## PtNi4 (110) (I4/m), t_film = 4.0 Å
LDA results
remark: doubtful: it includes the strain energy of another functional's geometry
surface energy per unit area: 2.82 J/m2